With vdW-DF-cx, we obtain for AgCrSeTe [R3m] a DOS within ~0.2 eV of EF of 0.429 states/eV per atom, a mean Fermi velocity ⟨vF⟩ of 3.735 10⁵ m/s, a near-EF spin polarization of 97.12 % and a highest spin moment of any atom of 3.179 μB.